Q: What does LC-ωPBE give for a near-interface N dangling bond with mixed back bonds (two Ga, one Al) for Si3N4 on polar-oriented Al0.25Ga0.75N (0.8 Å into the Al0.25Ga0.75N from interface 2, the N face, (000-1), of Al0.25Ga0.75N against Si3N4, total charge 0, reaction: N• + H2 → N-H + H) (remark: one path at one site in one model; not checked against measurements)?
A: The reaction energy from separated reactants to separated products is -0.43 eV.

Q: What does hybrid DFT (HSE06) give for a Si dangling bond (backed by three Si, a centre of the Pb family) near the interface of HfO2 over a SiO2 interfacial layer on Si(110) (0.6 Å into the Si from interface 4, the lower (110) face of Si against SiO2, total charge 0, reaction: Si• + H2 → Si-H + H) (remark: one path at one site in one model; this method missed its lab check)?
A: The reaction energy from separated reactants to separated products is 1.10 eV.